First-principles data

| Compound | System | Method | Remark | Result |
|---|---|---|---|---|
| Σ21 (541)[-111] symmetric tilt grain boundary in bcc W | - | r2SCAN | this method missed its lab check | grain boundary energy 2.556 J/m²; excess volume per area 0.22 Å |
| H impurity at the fcc-Cu Σ13(431)[1̄11] STGB | lowest-energy interstitial site, one solute atom per 0.98 nm² | r2SCAN | this method missed its lab check | segregation energy from an interstitial site in bulk Cu (negative if bound) -0.20 eV |
| amorphous InGaZnO₄ | O atom (bonded to 1 In, 1 Ga and 2 Zn; 2.50 Å from the defect) at an O vacancy holding one H (charge +1; as H on metal; the missing O was bonded to 3 In and 1 Zn; nearest metals Zn at 2.1 Å, In at 2.1 Å, In at 2.6 Å, In at 2.8 Å and Ga at 3.0 Å) | LAK on r²SCAN geometries | such values missed their lab check; a learned potential made the glass; the structure isn't a minimum in HSE06; the sign means little, as η is near 1 | quadrupole coupling C_Q of ¹⁷O 2.56 MHz |
| Si | Cd at an interstitial site, net magnetization 1 μB (q = +1), 0 μB (q = 0), metastable geometry for q = 0 | HISS | one charge is never the lowest (negative U) | mass-weighted displacement ΔQ between the charge states (+1/0) 0.24 amu^½ Å; largest displacement of an atom between the charge states (+1/0) 0.01 Å |
| the gas-phase ion-pair formation e⁻ + Mo(EtCp)(CO) → Mo(CO)⁺ + EtCp⁻ + e⁻ | - | B2GP-PLYP-D3(BJ)//ωB97X-D3(BJ) | not checked against measurements; spin-contaminated | thermochemical threshold energy at 0 K 9.10 eV |
| amorphous In-Zn oxide (In:Zn = 1:2) | O atom (bonded to 2 In and 2 Zn at 1.95 to 2.23 Å), defect-free, quenched sample 2 | r²SCAN with semicore states | such values missed their lab check; a learned potential made the glass | quadrupole coupling C_Q of ¹⁷O 2.67 MHz |
| F-doped silicon oxide (SiOF) with 7 at.% F (amorphous Si₃₆F₈O₆₈ model) | one Cl2 molecule, at one cell's limiting aperture, a ring window of 11 Si and 11 O atoms, centered 2.14 Å from the closest atom of the undeformed glass, nearest contact Cl–O 2.73 Å | rev-vdW-DF2 on r²SCAN+rVV10 geometries | not checked against measurements; the glass is a bond-switching model | barrier to permeation (highest point of the easiest path through the glass, relative to the free gas) 1.49 eV; barrier to diffusion (highest point of the easiest path through the glass, relative to the lowest site) 1.96 eV |
| Si₃N₄ | nitrogen recoil atom, single run in a 182-atom β-Si₃N₄ supercell at 0 K, primary knock-on atom on a threefold axis with 3 Si nearest neighbours, launched with 32.6 eV roughly 3° off [112̄0], 22° from head-on with one of them, on a line missing the N atom 4.8 Å ahead by 0.2 Å | r²SCAN molecular dynamics | - | kinetic energy of the struck atom (at 2.66 fs) 23.59 eV; kinetic energy of the struck atom (at 3.75 fs) 14.62 eV; kinetic energy of the struck atom (at 5.65 fs) 8.92 eV; kinetic energy of the struck atom (at 8.23 fs) 11.42 eV; kinetic energy of the struck atom (at 11.82 fs) 8.28 eV; kinetic energy of the struck atom (at 18.07 fs) 5.91 eV |
| clean NiAl(110) | surface Al atom (bonded to 6 Ni and 4 Al, and to C of the adsorbate; level with the adsorbate-free surface's top heavy atom) beside intact adsorbed CH3, surface coverage 1.08 nm⁻² | r²SCAN ΔSCF on r²SCAN+rVV10 geometries | its lab check passed, but had no case like this; its calibration, in a metal, may not carry over | core-level Al 2p3/2 binding energy (from the Fermi level, calibrated to one measured line) 72.63 eV |
| an adlayer of CH2CHCH2 on Co(0001) | 0.85 nm² cell | rev-vdW-DF2 | - | work function (1.2 per nm²) 4.36 eV; mean Bader charge per adsorbate (1.2 per nm²) -0.52 e; work function (2.4 per nm²) 3.80 eV; mean Bader charge per adsorbate (2.4 per nm²) -0.58 e; work function (3.5 per nm²) 3.44 eV; mean Bader charge per adsorbate (3.5 per nm²) -0.62 e |
| gas-phase dissociation SiCpF → SiF + Cp | - | CCSD(T)//ωB97X-D3(BJ) | not checked against measurements | bond dissociation energy at 0 K 3.26 eV |
| L12 Al₃Zr | - | r2SCAN | not checked against measurements | Fermi surface area summed over both spins 31.5 Å⁻²; mean Fermi velocity 9.21 ×10⁵ m/s; density of states at the Fermi level 0.402 states/(eV atom) |